| formula | space group | method | formation energy [eV per atom] |
|---|---|---|---|
| Pd₂SrSi | Cmcm, orthorhombic | r²SCAN | -0.75 |